Simulation summary

1. Ca<sub>3</sub>Au<sub>7</sub>Sn<sub>4</sub> (space group Imm2): DFT (r2SCAN) nearest-neighbour Au–Sn distance 2.68 Å, first-neighbor distance r(Au–Au) 2.87 Å, nearest-neighbour Ca–Au distance 3.08 Å
2. (H3O)AsF6 (space group P-1): r2SCAN+rVV10 occupation n_1s per H atom 0.4, mean energy of the filled hydrogen 1s states measured from the valence band edge -6.83 eV, occupation n_4s per As atom 0.6, mean energy of the filled arsenic 4s states measured from the valence band edge -8.51 eV, occupation n_4p per As atom 0.9, mean energy of the filled arsenic 4p states measured from the valence band edge -4.54 eV
3. LaCoAl5 (space group P4/mmm): DFT (r2SCAN) volume-specific absorption cross-section σ<sub>abs</sub>/V of a small sphere in H₂O (400–700 nm) 11 μm²/μm³, volume-specific absorption cross-section σ<sub>abs</sub>/V of a small sphere in H₂O (700–1350 nm) 6.0 μm²/μm³
4. Sc<sub>4</sub>Pd<sub>7</sub>Ga<sub>6</sub> (space group Im-3m): DFT (r2SCAN) shear modulus G 61.0 GPa, Young's modulus 158 GPa, negative ratio of transverse to axial strain 0.29, density 7.96 g/cc, bulk modulus B 128 GPa, universal elastic anisotropy (A<sub>U</sub>) 0.23
5. Rb<sub>2</sub>SeCl<sub>4</sub> (space group I4/mmm): r2SCAN+SOC magnitude of the valence-band spin splitting 0.00 meV, spin-splitting parameter α of the valence band 0.00 eV Å, spin splitting of the conduction band 0.00 meV, spin-splitting coefficient α for conduction electrons 0.00 eV Å
6. C<sub>2</sub>H<sub>6</sub>N<sub>8</sub>O<sub>3</sub>Pb (space group P2<sub>1</sub>/c): r2SCAN+rVV10 formation energy per atom -0.35 eV/atom
7. Ti<sub>10</sub>CoSnSb<sub>4</sub> (space group I422): DFT (r2SCAN) nearest-neighbour Co–Sn distance 2.62 Å, first-neighbor distance r(Ti–Ti) 2.62 Å, nearest-neighbour Ti–Co distance 2.72 Å, nearest-neighbour Ti–Sb distance 2.75 Å
8. PtGeF<sub>6</sub> (space group C2/m): r2SCAN+rVV10 shifted to the HSE06 gap lowest photon energy with direct absorption coefficient α<sub>dir</sub> ≥ 1 μm⁻¹ 3.65 eV, theoretical excess of the optical onset over the energy gap 0.02 eV, lowest photon energy with direct absorption coefficient α<sub>dir</sub> ≥ 10 μm⁻¹ 6.84 eV, direct-transition absorption coefficient α(589 nm) 0.00 per μm, theoretical maximum power conversion efficiency of a 0.5 μm thick solar cell from direct absorption 0.6 %
9. ZrSnO<sub>3</sub> (space group R-3): r2SCAN+SOC magnitude of the valence-band spin splitting 0.00 meV, spin-splitting parameter α of the valence band 0.00 eV Å, spin splitting of the conduction band 0.00 meV, spin-splitting coefficient α for conduction electrons 0.00 eV Å
10. Cr<sub>2</sub>GeTe<sub>6</sub> (space group P-31m): r2SCAN+rVV10 nearest-neighbour Cr–Te distance 2.71 Å, nearest-neighbour Ge–Te distance 2.86 Å
11. La<sub>4</sub>Rh<sub>2</sub>Au<sub>5</sub> (space group P2/m): DFT (r2SCAN) mean Bader effective charge Q<sub>B</sub> of La 1.57 e, mean Bader effective charge Q<sub>B</sub> of Rh -0.98 e, mean Bader effective charge Q<sub>B</sub> of Au -0.86 e
12. Hf<sub>2</sub>Co<sub>2</sub>PdAl<sub>5</sub> (space group P4/mbm): DFT (r2SCAN) bulk resistivity times mean free path along the axis where the product is largest 23.1 ×10⁻¹⁶ Ω m²